Computed values

## gas-phase formation of Mo(OH)₄ and HCl from Mo(OH)₃Cl and H₂O by protonolysis
collision-limit rate theory on r²SCAN-D4//ωB97X-D3(BJ) results
remark: the same calculation in ωB97M-V missed its lab check on rates; no saddle was found, and the real rate may be far lower
log10 k∞ at 100 °C (upper limit, k∞ in cm³ molecule⁻¹ s⁻¹): -18.8
log10 k∞ at 200 °C (upper limit, k∞ in cm³ molecule⁻¹ s⁻¹): -16.7
log10 k∞ at 300 °C (upper limit, k∞ in cm³ molecule⁻¹ s⁻¹): -15.2
log10 k∞ at 400 °C (upper limit, k∞ in cm³ molecule⁻¹ s⁻¹): -14.2

## hexagonal lanthanum(III) oxide, H–Y complex (Hᵢ–Y_La), charge 0, spin 1/2, about Cs symmetry, nucleus: La with 7 O at 2.36 to 2.76 Å, 4.81 Å from the atom with the most spin, mean of 2 alike
HSE results
remark: this charge is never the stable one; the isotropic part lacks core polarization
smallest-magnitude principal value of the ¹³⁹La hyperfine tensor: 19.5 MHz
middle eigenvalue of the ¹³⁹La hyperfine interaction tensor (ordered by absolute value): 19.6 MHz
principal ¹³⁹La hyperfine coupling of largest magnitude: 30.5 MHz

## SiH3SiH2 adsorbed on Si-terminated C54-TiSi2(111) precovered with 10.3 CH3 per nm², 1.36 nm² cell
rev-vdW-DF2 results
remark: the surface itself rearranges; the layer rearranges into a higher form than its reference, and a lower one may exist; an adsorbed state may be short-lived; the layer has a lower arrangement that the search missed; may include a further rebuilding of the surface
net QTAIM charge on the adsorbate: -0.36 e
adsorption-induced work function shift Δφ: 0.11 eV
highest harmonic vibrational frequency of the adsorbate: 2178 cm⁻¹

## HfZrO4 in Pc, Al on Zr's site next to Si on Hf's site, polar orthorhombic phase, Hf and Zr in alternate (001) planes, charge 0, spin 1/2, about C1 symmetry, nucleus: O with 2 Hf at 2.00 to 2.21 Å and 1 Zr at 2.14 Å, 2.87 Å from the atom with the most spin
r²SCAN on HSE06 geometries results
remark: a lower, rearranged state exists
¹⁷O NQCC: 1.51 MHz
spin-up minus spin-down electron count in the atom's Voronoi cell: 0.028 electrons

## reaction of adsorbed Ir(acac)3 with adsorbed O to Ir(acac)2* + CH₃C(O)₂CHC(CH₃)O* on Ir(100), acac: acetylacetonate
rev-vdW-DF2 results
remark: this method puts whole depositions too far uphill
ΔE_rxn (species adsorbed separately): -1.99 eV

## niobium disilicide in P6₂22, interstitial O diffusion
RPBE on rescaled r²SCAN geometries results
remark: not checked against measurements; reaching this path from the most stable site may cost more
3D migration energy barrier Em without zero-point correction: 0.72 eV
migration energy Em for three-dimensional diffusion including r2SCAN ZPE: 0.71 eV

## zinc-blende SiGe in F-43m, Cr on Si's site, an ordered alloy, charge -1, spin 3/2, about C3v symmetry, nucleus: Ge with 4 Si at 2.40 to 2.41 Å, 6.06 Å from the atom with the most spin, mean of 6 alike
PBEsol on HSE06 geometries results
remark: may be spin-contaminated; the isotropic part lacks core polarization
isotropic ⁷³Ge hyperfine constant: 0.18 MHz
uniaxial part (A∥ − A_iso)/2 of the Ge-73 hyperfine tensor: 0.20 MHz

## one Ar atom on free-standing monolayer 1H-WS2 with a vacancy of one W and three of its S neighbours (cut from the upper face)
HSE06-D3(BJ) on r²SCAN+rVV10 geometries results
remark: r2SCAN+rVV10 missed its lab check on the few such cases measured; the defect has reconstructed, with an atom moved to another site
E_ads in the upper-side physisorption well (negative = bound): -0.194 eV
energy of the local minimum inside the opening referenced to the gas-phase species: -0.183 eV

## alpha-aluminium oxide, O–Y complex (Oᵢ–Y_Al), charge +2, spin 1, about C1 symmetry, nucleus: O with 4 Al at 1.87 to 1.99 Å, 2.48 Å from the atom with the most spin
HSE results
spin-up minus spin-down p occupation in the atom's PAW sphere: 0.055 electrons

## amorphous In-Ga-Zn-O (In:Ga:Zn = 2:1:1), metal atom (of those within 4 Å) whose 1s level changes most at interstitial H (charge +1)
HSE06 ΔSCF on r²SCAN geometries results
remark: not checked against measurements; a learned potential made the glass; without the cell's charged background, about 0.2 eV higher per unit of positive charge; some sites include a lasting rearrangement of the glass
In 3d core-level shift (CLS) averaged over the 11 sites with 5 O as bonded neighbours and referenced to the mean In binding energy in the defect-free film: 0.25 eV

## bare NiSi (010) substrate (Pnma axes, b < a, c), C atom (bonded to 2 H, N and C; C-N 1.47 Å, C-C 1.52 Å; one of 2 alike) of intact adsorbed SiH2(NEt2)2, adsorbed at an areal density of 0.44/nm²
RPBE ΔSCF on r²SCAN+rVV10 geometries results
remark: its lab check passed, but had no case like this; the thin slab distorts; the surface is metastable, as it has a lower form; a charge-transfer final state, so the main line may lie higher
EB(C 1s) (EF = 0, calibrated to one experimental line): 286.19 eV

## wurtzite gallium mononitride, Be–P complex (Beᵢ–P_N), Cs-symmetric defect, net charge +2
PBEsol at r²SCAN's lattice results
mean separation of the defect's beryllium atom from 3 neighbouring nitrogen atoms: 1.716 angstrom